Computed values

NaMn5Se8 (space group Cm) by DFT-r2SCAN => cell volume per atom 21.9 A^3/atom
Cs2RbRh3F12 (space group R-3m) by DFT-r2SCAN => cell volume per atom 17.1 A^3/atom